First-principles data

| compound | symmetry | case | functional | remark | result |
|---|---|---|---|---|---|
| L10 PtPd | P4/mmm | lead substitutional on platinum, under -0.5% of biaxial strain in the (001) plane, 25% Pb | DFT (PBEsol) | doubtful | density of states within about 0.4 eV of the Fermi level 0.953 states/eV per atom |
| silver copper sulfide (AgCuS) | Cmcm | (010) face, 13.4 Å film | vdW-DF-cx | - | ionization potential 5.01 eV |